Calculated properties

According to PW6B95-D3(BJ)//ωB97X-D3(BJ), the gas-phase insertion WH2Cp2 + SiF2 → WH(SiHF2)Cp2 (remark: the same calculation in ωB97M-V missed its lab check on activation energies) has an activation enthalpy at 298 K (from separated reactants, singlet path) of 78.0 kJ/mol.
At the r2SCAN-D4//ωB97X-D3(BJ) level, the gas-phase protolysis NbCp(CO)4 + HCl → NbCl(CO)4 + CpH (remark: the same calculation in ωB97M-V missed its lab check on activation energies; a lower saddle may exist) shows an activation enthalpy at 298 K (from separated reactants, singlet path) of 128.4 kJ/mol.
According to r2SCAN-D4//ωB97X-D3(BJ), the gas-phase abstraction Mo((CH3)3CN)2Cl2 + CH3 → Mo(CH3C(CH2)(CH3)N)((CH3)3CN)Cl2 + CH4 (remark: the same calculation in ωB97M-V missed its lab check on activation energies) has an activation enthalpy at 298 K (from separated reactants, doublet path) of 37.1 kJ/mol.
At the r2SCAN-D4//ωB97X-D3(BJ) level, the gas-phase silylation Ni(CH2CHCH2)Cp + SiHCl3 → Ni(SiCl3)Cp + CH3CHCH2 (remark: not checked against measurements; the saddle lies below the separated products; part of the path wasn't followed, so the barrier may be higher) shows an activation enthalpy at 298 K (from separated reactants, singlet path) of 33.7 kJ/mol.
According to ωB97M-V//ωB97X-D3(BJ), the gas-phase protolysis Sn(CH3)4 + PH3 → Sn(CH3)3(PH2) + CH4 (remark: this method missed its lab check on activation energies) has an activation enthalpy at 298 K (from separated reactants, singlet path) of 232.0 kJ/mol.
At the ωB97M-V//ωB97X-D3(BJ) level, the metathesis reaction SiF₄ + GeH₄ → SiHF₃ + GeH₃F in the gas phase (remark: not checked against measurements) shows an activation enthalpy at 298 K (from separated reactants, singlet path) of 188.8 kJ/mol.
According to CCSD(T)//ωB97X-D3(BJ), the protonolysis reaction BCl₂I(g) + HI(g) → BClI₂(g) + HCl(g) (remark: the same calculation in ωB97M-V missed its lab check on activation energies; its basis overbinds saddles with such heavy atoms, so the barrier is probably too low) has an activation enthalpy at 298 K (from separated reactants, singlet path) of 100.4 kJ/mol.
At the PBE0-D3(BJ)//ωB97X-D3(BJ) level, the gas-phase silylation MgCp2 + SiH4 → Mg(SiH3)Cp + CpH (remark: not checked against measurements) shows an activation enthalpy at 298 K (from separated reactants, singlet path) of 128.5 kJ/mol.